Computed values

formula  symmetry  system  method  energy relative to the unstrained cell [meV/atom]  uniaxial stress, positive in tension [GPa]
BiSb₃Te₆  R3m  uniaxial ε_[11̄00] = -3.6%, ε_⊥ = 0  PET-OMat-S+D3(BJ) (machine-learned potential)  7.857  -2.248